Calculated properties

Crystal  Symmetry  System  Method  Remark  Result
monoclinic InGaZnO<sub>4</sub>  P2/m  lithium atom occupying a zinc lattice site next to a tin atom occupying an indium lattice site (LiZn–SnIn), with its cations ordered, in its lowest form at each charge  DD-r2SCAN  the pair may not be bound; the supercell may bias an open shell's anisotropy; not checked against measurements  lowest eigenvalue of the elastic dipole tensor in charge state +2, with the Fermi level at the VBM (positive for lattice expansion) -3.6 eV; intermediate principal component of the defect elastic dipole in charge state +2, Fermi energy at the valence-band maximum, positive for a defect that expands the host 0.3 eV; largest principal value of the elastic dipole tensor in charge state +2 with the Fermi level at the VBM (positive for lattice expansion) 10.6 eV
clean β-Si<sub>3</sub>N<sub>4</sub>(0001) surface  -  band of the umbrella of CH3 bonded to N (4 modes per cell) at the reacting site after the step Hf(NEtMe)4 → Hf(NEtMe)3* + NEtMe*, 1.5 nm² cell  PBEsol  not checked against measurements; the product may have lower forms; rough, from few k-points  I<sub>IR</sub> per cell (in-plane, x + y) 39 km/mol
reaction AlH3(N(CH3)3)* → AlH3* + N(CH3)3* on Ir(111) precovered with 11.6 Al per nm²  -  1.03 nm² cell  optB88-vdW//rev-vdW-DF2  the same calculation in rev-vdW-DF2 missed its lab check on clean surfaces' barriers; the barrier may be too high, as the path starts above the reactants' lowest state; the saddle has no imaginary mode on a rigid slab; the search may have missed a lower arrangement of the layer; the clean surface's value is doubtful  TS energy shift, covered minus clean surface, gas-referenced 1.54 eV
(10-14) facet of CoCl<sub>2</sub>  -  reaction Co* + 2 Cl* + CO(g) → Co vacancy + CoCl2(CO)(g) at a top Co atom (originally bonded to 5 Cl), 1.49 nm² cell  rev-vdW-DF2//r2SCAN+rVV10  not checked against measurements; another spin state is close in energy  ΔE<sub>rxn</sub> per atom removed (overall reaction) 0.93 eV
aqueous equilibrium [Co(H2O)6]²⁺ + C10H12N2O8⁴⁻ ⇌ [Co(C10H12N2O8)(H2O)]²⁻ + 5 H2O  -  ligand, in any protonation state: ethylenediaminetetraacetate  PBE0-D3(BJ)/SMD//B3LYP-D4 with no outer waters  the same calculation in ωB97M-V/SMD missed its lab check; the method's mean absolute error on like measurements is 8.8 log units  log₁₀ K<sub>bind</sub> (25 °C) 43.4
monoclinic HfO<sub>2</sub>  -  cobalt in an interstitial position (Co<sub>i</sub>), charge +3, spin 1, about Ci symmetry, nucleus: Hf with 7 O at 2.01 to 2.30 Å, 4.72 Å from the atom with the most spin, mean of 2 alike  r2SCAN on HSE06 geometries  hardly checked against measurements for such a metal; the isotropic part lacks core polarization  Hf-177 isotropic HFCC 0.90 MHz; dipolar ¹⁷⁷Hf hyperfine coupling constant T (A∥ = a<sub>iso</sub> + 2T) 0.39 MHz
clean (0001)-oriented α-Al<sub>2</sub>O<sub>3</sub> surface  -  C atom (bonded to 3 H and C; C-C 1.55 Å; one of 3 alike) of intact adsorbed W(NtBu)2(NMe2)2, coverage 0.73 per nm²  PBEsol ΔSCF on r2SCAN+rVV10 geometries  not checked against measurements  core-level C 1s binding-energy shift (relative to C bonded to 3 H and C in gaseous W(NtBu)2(NMe2)2) 0.86 eV
CuAu-type In<sub>0.5</sub>Ga<sub>0.5</sub>As  -  vacancy on the gallium sublattice next to hydrogen in an interstitial position (V<sub>Ga</sub>–H<sub>i</sub>), an ordered alloy, in its lowest form at each charge  HSE06  not checked against measurements  lowest eigenvalue of the elastic dipole tensor in charge state -2, with the Fermi level at the VBM (positive for lattice expansion) -3.7 eV; intermediate principal component of the defect elastic dipole in charge state -2, Fermi energy at the valence-band maximum, positive for a defect that expands the host -3.4 eV; largest principal value of the elastic dipole tensor in charge state -2 with the Fermi level at the VBM (positive for lattice expansion) -0.3 eV
gas-phase dissociative ionization e⁻ + TiCpMe → TiMe + Cp⁺ + 2 e⁻  -  -  PBE0-D3(BJ)//ωB97X-D3(BJ)  not checked against measurements  thermochemical threshold at 0 K 12.45 eV
amorphous SiO2 with 4.1 OH per nm²  -  reaction O-H* + Mo(NMe2)4 → O-Mo(NMe2)3* + HNMe2 (Mo(NMe2)4 = tetrakis(dimethylamido)molybdenum) at a full inhibitor layer of acetic acid (bound by AcOH + OH* → C2H3O2* + H2O; 3.4 per nm²), less one molecule per cell,, 1.45 nm² cell, gas at 10 Pa  transition-state theory on r2SCAN+rVV10  not checked against measurements; from a constrained structure, not a true saddle; one patch of a glass that a learned potential made; the slab has a lower form; with estimated vibrations  log10 of the net turnover frequency in s⁻¹ at 150 °C, neglecting competing reactions 1.1; log10 of the net turnover frequency in s⁻¹ at 250 °C, neglecting competing reactions -0.1; log10 of the net turnover frequency in s⁻¹ at 350 °C, neglecting competing reactions -0.8
tetragonal (P42/nmc) Hf<sub>0.5</sub>Zr<sub>0.5</sub>O<sub>2</sub> doped with 12.5 at.% Si (cation basis)  -  stress-free, one quasi-random Hf14Zr14Si4O64 cell  HSE06  not checked against measurements; the tetragonal cell is distorted, and is tetragonal only on average  computed energy band gap (counting any defect levels) 5.64 eV
Mo(111) with adsorbed BF<sub>3</sub>  -  -  RPBE//rev-vdW-DF2  the same calculation in rev-vdW-DF2 missed its lab check  adsorption energy (negative values indicate binding) -0.52 eV; reaction energy to form it from the gases HF, BH<sub>3</sub> and H<sub>2</sub> -4.32 eV
gaseous NiCl2  -  name: nickel dichloride  r2SCAN-D4//ωB97X-D3(BJ)  not checked against measurements; a ground state's spin is unsure  adiabatic ionization energy 11.34 eV
amorphous indium gallium zinc oxide with an atomic ratio of In:Ga:Zn = 2:3:1  -  Ga atom (bonded to 5 O; 2.63 Å from the defect) at an O vacancy (charge +2; the missing O was bonded to 1 In and 2 Ga; nearest metals In at 2.1 Å, Ga at 2.3 Å, Ga at 2.5 Å, Ga at 2.6 Å and Ga at 3.5 Å)  LAK on r2SCAN geometries  such values missed their lab check; a learned potential made the glass; the sign means little, as η is near 1  quadrupole interaction constant C_Q of the ⁷¹Ga nucleus -6.2 MHz
HfCp2Me2 adsorbed on bare TiN(100)  -  coverage 0.86 per nm², intact  r2SCAN+rVV10  the program warned about an electronic state  energy cost of deforming the surface to its adsorbed geometry 0.04 eV; adsorbate deformation energy 0.05 eV; interaction energy between the deformed adsorbate and the deformed surface -1.08 eV; E<sub>ads</sub>,nl (nonlocal dispersion part of the adsorption energy) -0.65 eV
fluorine-passivated Si(100)-2×1 surface with a single F on every dimer atom  -  F atom (bonded to Si of the surface; one of 2 alike) of reacted F2 (split into 2 × F (on Si)), coverage 0.85 per nm²  PBEsol ΔSCF on r2SCAN+rVV10 geometries  other products may be lower  F 1s core-electron binding energy (CEBE) from the adsorbate-free substrate's vacuum level on a scale anchored to one measured line 691.99 eV